| formula | symmetry | case | theory | remark | result |
|---|---|---|---|---|---|
| an O vacancy in amorphous InGaZnO4 of low density (4.75 g/cm³) | - | - | HISS | a learned potential made the glass; not checked against measurements; in r2SCAN it would probably ionise first at most sites; a larger cell would probably lower r2SCAN's barrier at most sites | σ(E_m,min) over sites, single vacancy hop, q = 0 0.65 eV |
| cluster of 4 Cu atoms on Si(110) terminated by a single H on each top Si atom | - | most stable horizontal arrangement | r2SCAN+rVV10 | - | minimum intra-cluster Cu-Cu bond length 2.24 Å; minimum distance to surface H atoms 1.64 Å; Hirshfeld net spin population N↑ − N↓ of the cluster 0.0 Bohr magnetons; energy to detach the cluster from the support with its shape held frozen (positive if bound) 2.80 eV |
| non-crystalline Si3N4 with 4.3 surface NH2 and 4.3 surface NH per square nanometer | - | reaction [C2H2N3]* + HfCp(NMe2)3 → NMe2* + [C2H2N3]Hf(C5H5)(NMe2)2 (HfCp(NMe2)3 = (cyclopentadienyl)tris(dimethylamido)hafnium) at a full inhibitor layer of 1,2,4-triazole (bound by triazole + NH2* → C2H2N3* + NH3; 3.4 per nm²), 1.16 nm² periodic slab model | optB88-vdW//r2SCAN+rVV10 | not checked against measurements; its edge-sharing tetrahedra may be unusually reactive; one patch of a glass that a learned potential made; the slab has a lower form | reaction energy to the adsorbed products, relative to the separated reactants -1.99 eV |
| bare WC(0001), ending in W | - | reaction [C6H5N]H* + Ru(EtCp)2 → [C6H5N]Ru(EtCp)* + EtCpH (Ru(EtCp)2 = bis(ethylcyclopentadienyl)ruthenium) at a full inhibitor layer of aniline (bound by aniline → C6H6N* + ½ H2; 3.4 per nm²), in-plane cell area 0.88 nm², pressure of the gas 10 Pa | transition-state theory on optB88-vdW//r2SCAN+rVV10 | not checked against measurements; crowded by its periodic images; the product can fall back, so it assumes a further step that takes 1 s; with estimated vibrations | log10(net TOF / s⁻¹) at 150 °C, without competing reactions -11.9; log10(net TOF / s⁻¹) at 250 °C, without competing reactions -12.1; log10(net TOF / s⁻¹) at 350 °C, without competing reactions -12.0 |
| gaseous GeCl2(NHMe2)⁺ | - | doublet, cation of: dichloro(dimethylamine)germanium | ωB97X-D3(BJ) | - | Ge–Cl interatomic distance (central atom to ligand) 2.107 Å; R_Ge–N 2.006 Å; θ(Cl–Ge–Cl) 114 °; angle Cl-Ge-N 102 ° |
| amorphous SiO2 with 4.1 OH per nm² | - | reaction O-H* + (O)2Si(SiCl3)Cl* → (O)3Si(SiCl3)* + HCl (later ligand exchange; following O-H* + Si2Cl6 → O-Si(SiCl3)Cl2* + HCl and then O-H* + O-Si(SiCl3)Cl2* → (O)2Si(SiCl3)Cl* + HCl; the grafted Si is bonded to two O of the surface; SiCl3 = trichlorosilyl), 1.45 nm² cell | transition-state theory on HSE06-D3(BJ)//r2SCAN+rVV10 | r2SCAN+rVV10 missed its lab check on barriers; may be largely strain; one patch of a glass that a learned potential made | decadic logarithm of the kinetic constant for passing over the barrier, k in s⁻¹, at 100 °C -26.8; decadic logarithm of the kinetic constant for passing over the barrier, k in s⁻¹, at 200 °C -18.5; decadic logarithm of the kinetic constant for passing over the barrier, k in s⁻¹, at 300 °C -13.2; decadic logarithm of the kinetic constant for passing over the barrier, k in s⁻¹, at 400 °C -9.4 |
| hcp Ru(0001) surface with a single C adatom per surface supercell | - | cell cross-section parallel to the surface: 101 Å² | r2SCAN | - | mean Ru-C bond length between added atoms and substrate 1.92 Å |
| rupture of the Si–N linkage of the Si(OH)2-NH moiety in a ring-shaped silicon nitride model cluster, Si(OH)2NH(SiH2NH), by the OH⁻ ion in water | - | 3 additional explicit waters, etchant concentration 1 mol/L, direct mechanism with no adduct formation, alternative to the lowest-energy path located | r2SCAN-D4/SMD//B3LYP-D4 | this method missed its lab check; ωB97M-V's Si-N barriers are far below those from measured etch rates | effective activation Gibbs energy at 25 °C (maximum rise above the lowest preceding minimum, reactants included) 44.5 kJ/mol |
| gaseous RuCl2(CO)⁺ | - | quartet, cation of: carbonyldichlororuthenium | r2SCAN-D4//ωB97X-D3(BJ) | a ground state's spin is unsure | ΔE_el(quartet → doublet) 0.18 eV |
| amorphous InGaZnO_x (In/Ga/Zn molar ratio 1/1/2) | - | Ga atom (with a share of the trapped electrons; neighbours O at 1.87, 1.87, 2.16 and 2.34 Å; nearest metal Ga at 2.68 Å; 1.59 Å from the defect) at an O vacancy (charge 0; the missing O was bonded to 2 Ga and 1 Zn; nearest metals Ga at 1.6 Å, Ga at 1.6 Å, Zn at 2.4 Å, Zn at 3.2 Å and Zn at 3.6 Å) | r2SCAN | such values missed their lab check; a learned potential made the glass | NQCC C_Q for Ga-71 28.4 MHz; quadrupolar asymmetry parameter η_Q 0.48 |
| RuF3 adsorption on Ru/Si-terminated CsCl-type RuSi(110) | - | - | rev-vdW-DF2 | - | ΔZPE of adsorption 0.06 eV; q_Bader(ads) -1.25 e; adsorbate-induced work function change, one adsorbate per 0.97 nm² 1.11 eV; largest harmonic frequency of the adsorbed species 611 1/cm |
| Si2H6 adsorbate on the silicon-terminated (112) face of tetragonal-phase WSi2 | - | - | rev-vdW-DF2 | - | Si–H bond distance in the adsorbate 1.50 Å; Si-Si bond length of the adsorbed species 2.35 Å |
| the reaction Ir(cod)(Cp)* + O* → Ir(cod)* + cyclo[CH(O)CHCHCHCH]* on Ir(211) | - | cod: 1,5-cyclooctadiene | optB88-vdW//rev-vdW-DF2 | this method puts whole depositions too far uphill | ΔE_r (each adsorbed species calculated separately) -2.64 eV |
| amorphous InGaZnO_x (In/Ga/Zn molar ratio 2/1/2) | - | O atom (neighbours Ga at 1.90 Å (which has 3 O), In at 2.21 Å (5 O), In at 2.35 Å (6 O), In at 2.41 Å (6 O); 2.64 Å from the defect) at interstitial H (charge -1; as H on metal; nearest metals Ga at 1.6 Å, Ga at 2.1 Å, Zn at 2.9 Å, Ga at 3.2 Å and Ga at 3.2 Å) | r2SCAN | not checked against measurements; a learned potential made the glass; usually not the lowest form at this charge; without the cell's charged background, about 0.2 eV higher per unit of positive charge; with the core hole its sign may differ | initial-state ΔBE(O 1s) vs. the O mean in the defect-free film 0.06 eV; O 1s binding energy shift in the initial-state approximation, relative to the same atom without the defect -0.25 eV |
| reaction in which Cl2 in water oxidizes the gallium–phosphorus bond of the GaP model cluster Ga(OH)2(H2O)-PH2 | - | stepwise oxidation mechanism, 3 additional explicit waters, etchant concentration 1 mol/L | r2SCAN-D4/SMD//B3LYP-D4 | this method missed its lab check; in ωB97M-V/SMD it lies below a neighboring minimum, so is no barrier from that side; the vibrations don't confirm a saddle; includes the metal's uptake of water; the metal may hold too few waters | Gibbs energy of the third transition state relative to the separated reactants (Ga-Cl forms and P-Cl breaks, 25 °C) -230.5 kJ/mol |
| SiCl2I2 adsorbed on Si-terminated NbSi2(10-12) | - | - | rev-vdW-DF2 | - | shortest interfacial I–Nb bond, adsorbate I to surface Nb 3.04 Å; Cl–Si bond distance in the adsorbate 2.05 Å; longest intra-adsorbate Si-I bond length 2.52 Å |
| 4H-SiC | P63mc | vacancy of Si next to interstitial F, 4H polytype, charge -1, spin 1, on the hexagonal site of Si, about Cs symmetry, nucleus: Si with 4 C at 1.82 to 1.90 Å, 1.82 Å from the atom with the most spin, mean of 4 alike | DD-PBE0 on HSE06 geometries | the isotropic part lacks core polarization | ²⁹Si Fermi contact term 11.4 MHz; A_dip(²⁹Si) (A∥ = A_iso + 2A_dip) 0.21 MHz |
| CH3F adsorbed on the clean Si-Co-Si-terminated CoSi2(111) surface | - | adsorbed without dissociation, 0.91/nm² | rev-vdW-DF2 | not checked against measurements | binding energy to the surface (negative if bound) -0.18 eV |
| clean TiN (100) facet | - | HfCl4 adsorbed on a full inhibitor layer of bis(dimethylamino)dimethylsilane (bound by SiMe2(NMe2)2 → SiC4H12N* + C2H6N*; 1.1 per nm²), 1.78 nm² periodic slab model | r2SCAN+rVV10 | its electronic state is in doubt | closest Cl···Ti contact, Cl of the molecule to Ti of the surface 2.53 Å; closest Hf···N contact, Hf of the molecule to N of the surface 2.20 Å; shortest distance from the molecule's Hf to an inhibitor's N 2.17 Å; vertical distance of the precursor's Hf above the undisturbed layer's highest heavy atom -0.6 Å; total Bader charge of the adsorbed molecule -0.43 e |
| two-atom system of uncharged Ne and Pd in free space | - | lowest electronic state found, head-on collision, vs. center-of-mass energy | scalar-relativistic MP2 | not checked against measurements | minimum approach distance at an energy of 1 eV 1.923 Å; minimum approach distance at an energy of 3 eV 1.674 Å; minimum approach distance at an energy of 10 eV 1.423 Å; minimum approach distance at an energy of 30 eV 1.192 Å; minimum approach distance at an energy of 100 eV 0.930 Å; minimum approach distance at an energy of 300 eV 0.696 Å |
| dissociative electron capture by gaseous Cr(CO)4 to form the Cr(CO)3⁻ anion and neutral CO | - | - | B2GP-PLYP-D3(BJ)//ωB97X-D3(BJ) | not checked against measurements; the double hybrid and the other functionals disagree; a ground state's spin is unsure | 0 K thermochemical limit for the reaction 1.62 eV |
| gas-phase reaction Al(CH3CH(CH3)O)(C2H5)2 → Al(C2H5)2 + CH3CH(CH3)O | - | - | PBE0-D3(BJ) | not checked against measurements | ΔH_rxn at 298 K 461.5 kJ/mol; reaction entropy at 298 K and 1 bar 185 J/(mol K) |
| ZnSe (zinc selenide) | - | point defect Ge_Se | DD-RSH-CAM | - | FWHM at 300 K of the luminescence from hole capture by a centre of charge -1 0.36 eV |
| pristine W(110) | - | reaction HfCp(NMe2)3 → Hf(C5H5)(NMe2)2* + NMe2* (HfCp(NMe2)3 = (cyclopentadienyl)tris(dimethylamido)hafnium) at a full inhibitor layer of isopropanol (bound by iPrOH → C3H7O* + ½ H2; 4.0 per nm²), 1.48 nm² periodic slab model | optB88-vdW//r2SCAN+rVV10 | not checked against measurements; a product has no bond to the surface, and might desorb | reaction energy to the adsorbed products, relative to the separated reactants 1.03 eV |
| rutile TiO2–SiO2 with (101) superlattice ordering | - | 2/1 cation-layer stacking, stress-free P21/c structure, axes of ideal rutile, monodomain, clamped-cell response at 0 K | LDA | the same calculation in r2SCAN+rVV10 missed its lab check; undoped rutile TiO2 comes out much too soft | out-of-plane dielectric constant between fields of ±1 MV/cm 35.5; P(1 MV/cm) − P(0) normal to the layers 3.05 μC/cm2; out-of-plane ESD at 1 MV/cm 1.53 J/cm³ |
| bare Cu(111) surface | - | C atom (bonded to H, O and 2 C) of intact adsorbed iPrOH, adsorbate coverage of 1.14 per nm² | r2SCAN on r2SCAN+rVV10 geometries | - | ground-state Bader charge of C 0.46 e; Bader charge of C with the core hole (hole charge included) -0.61 e; ΔN_Bader of the adsorbate (core-hole state minus ground state, overestimates charge transfer) 0.36 |
| a-HfO2-coated a-SiO2 | - | added Ti atom (bonded to 6 O at 2.14 to 2.67 Å and 1 Si at 2.61 Å; at the interface) at Ti on Hf's site (charge -4; spin moment 2 μB; at the interface) in a stack | PBEsol ΔSCF on HSE06 geometries | atoms' shifts narrowly missed their lab check; one small model of the interface; the mean of any spin-split line; includes a wider rearrangement of the stack; atoms move off their sites | binding energy (BE) of titanium 2p3/2 electrons referred to the top of the valence band of amorphous HfO2, calibrated using one measured line 452.51 eV |
| I_Si in MoSi2(112) (tetragonal phase, Si termination, depth 0.5 Å) | - | structural relaxation displaces iodine from the site | BEEF-vdW on rescaled rev-vdW-DF2 geometries | the same calculation in rev-vdW-DF2 missed its lab check on pure metals | E_sub (I from HI(g) − ½H2(g), Si to Si(s)) -0.52 eV; segregation energy E_seg with respect to the same type of site at a depth of 4.4 Å (negative if this site is favoured) -4.56 eV |
| cubic diamond (C) | - | point defect F_C, q = +2, 1 unpaired spin, defect density 1e20 cm⁻³, without phonon-carrier scattering | r2SCAN + T-matrix and Boltzmann transport | this method missed its lab check on dopants that give free carriers; leaves out scattering by the defect's spin or reorientation | κ_L at 200 K 1230 W/mK; κ_L at 400 K 505 W/mK; κ_L at 600 K 417 W/mK |
| Al-Nb compound Al3Nb | I4/mmm | point defect Cu_Nb, D0₂₂ phase | LAK + defect scattering theory | not checked against measurements; only the initial slope, as a whole at.% may add far less; may not be converged with the cell's size | Tr(Δρ_0)/(3c) (c → 0) 105 μΩ cm per at.% |
| cluster of 3 In atoms on Mo(110) | - | most stable horizontal arrangement | r2SCAN+rVV10 | - | minimum intra-cluster In-In bond length 3.02 Å; minimum distance to surface Mo atoms 2.78 Å; net Bader charge of the cluster -0.07 e; Hirshfeld net spin population N↑ − N↓ of the cluster 0.0 Bohr magnetons; energy to detach the cluster from the support with its shape held frozen (positive if bound) 7.41 eV |
| AlN (aluminum nitride) | P6_3mc | As_Al at the (11-20) prismatic stacking fault, fault vector 1/2[1-101], defect charge q = 0 | HSE06 on r2SCAN geometries | not checked against measurements | ΔE_seg (site adjacent to the fault plane, nearest position, negative = segregation favored) -0.916 eV |